Calculations on Pb4CuSe4I (P3m1) with HSEsol yield a magnetization M of 0.0 μB/atom.

With DFT (r2SCAN), we obtain for aluminium sulphide (Imm2) a K_0 of 35 GPa.

Calculations on Ba2CaBi2 (Pnma) (temperature: 300) with Boltzmann equation in r²SCAN+rVV10 yield an average κ_lat (r2SCAN+vdW, 300 K) of 0.44 W m⁻¹ K⁻¹, a minimum principal component of κ_ph(300 K) from the BTE at the r²SCAN level of 0.33 W m⁻¹ K⁻¹, a lattice thermal conductivity anisotropy ratio κ_max/κ_min at 300 K (BTE, r2SCAN) of 1.69, a mean fractional phonon linewidth at T = 300 K from r²SCAN Boltzmann transport calculations of 3.50 % and a coherence fraction κ_C/(κ_P + κ_C) at 300 K from r2SCAN BTE calculations of 25.00 %.

Calculations on ordered Sn0.5Si0.5O2 (Cmcm) with DFT (r2SCAN) yield a modulus of elasticity in shear of 73 GPa and a Young's modulus of 181 GPa.

With DFT (r2SCAN), we obtain for ScTiN2 (R-3m) a lowest of the three principal plasma energies of 5.61 eV, an intermediate principal plasma energy normalized to the largest of 1, a solar absorptance of a flat surface of 46 %, a daylight transmittance at a film thickness of 200 nm of 1 %, a Q_LSP (−ε′/ε″) at 555 nm of 0.00 and a reflectance R at λ = 555 nm of 19 %.

Calculations on Ag2ZnIn7 (I4/mmm) with r²SCAN, from the optical spectrum yield a free-carrier plasma energy of 5.34 eV.

Calculations on Cd2AsI (P3m1) with r²SCAN+rVV10 yield an E_form of -0.3 eV per atom.

Calculations on the (021) surface of VW (Cmmm) with DFT-PBEsol yield a surface energy γ of 3.5 J/m^2.

With DFT (r2SCAN), we obtain for the (02-21) surface of AgBiTi2O6 (R3) a surface energy γ of 0.8 J/m^2.

With DFT-PBEsol, we obtain for Dy2Ni2Pb (P4/mbm) an E_form of -0.5 eV per atom.

With Boltzmann equation in r²SCAN+U, we obtain for Hg2Ni3TeO8 (R-3m) (remark: without scattering by spins) a ratio of κ_ph along the most conductive direction to that along the least conductive (300 K, Boltzmann equation, r²SCAN+U) of 1.00, a r2SCAN+U BTE phonon thermal conductivity κ_ph in the direction of poorest heat conduction at 300 K of 2.47 W m⁻¹ K⁻¹ and a κ_l,avg (300 K, phonon BTE, r2SCAN+U) of 2.48 W m⁻¹ K⁻¹.

With an independent-particle absorption spectrum (r²SCAN, shifted to HSE06's gap), we obtain for mercury(I) molybdate (Pc) a calculated absorption onset offset E_onset − E_g of 0.52 eV, an optical anisotropy Δn (589 nm) of 0.543 and a refractive index n (λ = 589 nm) of 2.52.

Calculations on scandium monobismuthide (P6_3/mmc) with phonons alone in r²SCAN, at 300 K yield an electron λ_mfp (300 K, r2SCAN) of 25.8 nm.

With DFT (r2SCAN), we obtain for Ta3B2 (Cmmm) a calculated bandgap energy of 0.0 eV.

With DFT (r2SCAN), we obtain for Rh2Te (Fm-3m) an E_form of -0.2 eV per atom.

With harmonic phonons (r²SCAN+U, with PBEsol+U's Born charges), we obtain for α-iron sesquioxide (R-3c) a square root of the one-axis MSD of iron atoms at 298 K calculated with r²SCAN+U of 0.064 Å and a Fe-projected mean phonon frequency from r2SCAN+U of 249 cm^-1.